Computed values

1. Cs$_2$SnI$_4$Br$_2$ (space group C2/m, No. 12): r2SCAN+rVV10 average electron effective mass 0.30 m₀
2. KTmCl$_4$ (space group C2/c, No. 15): r2SCAN+rVV10 average electron effective mass 3.10 m₀
3. RbNiThS$_3$ (space group Cmcm, No. 63): r2SCAN+rVV10 average electron effective mass 9.40 m₀
4. Ba(NO$_3$)Cl (space group Pnma, No. 62): r2SCAN average electron effective mass 3.30 m₀
5. TlBr5 (space group Cm): r2SCAN+rVV10 average electron effective mass 1.40 m₀
6. yttrium sulfide (Y$_2$S$_3$) (space group P2$_1$/m, No. 11): r2SCAN average electron effective mass 0.80 m₀
7. K4CeBi3S8 (space group R-3m): r2SCAN+rVV10 average electron effective mass 0.39 m₀
8. Ag$_3$TeSe$_3$Cl (space group R3m, No. 160): r2SCAN+rVV10 average electron effective mass 0.50 m₀
9. CuCr2PaO8 (space group I-4m2): r2SCAN+U average electron effective mass 1.80 m₀
10. RbMg2Cd2Sb3 (space group P-4m2): r2SCAN+rVV10 average electron effective mass 0.27 m₀
11. C$_{13}$H$_{24}$ClNO (space group P-1, No. 2): r2SCAN+rVV10 average electron effective mass 23.00 m₀
12. Ba$_{20}$PtRu$_{11}$O$_{48}$ (space group Pm, No. 6): r2SCAN average electron effective mass 15.00 m₀
13. BiInS$_3$ (space group Ama2, No. 40): r2SCAN+rVV10 average electron effective mass 0.36 m₀
14. Sr$_2$AsI (space group R-3m, No. 166): r2SCAN+rVV10 average electron effective mass 0.42 m₀
15. lithium yttrium polyphosphate (LiYP$_4$O$_{12}$) (space group C2/c, No. 15): r2SCAN average electron effective mass 0.55 m₀
16. ZnPbP$_{14}$ (space group Pnma, No. 62): r2SCAN average electron effective mass 1.00 m₀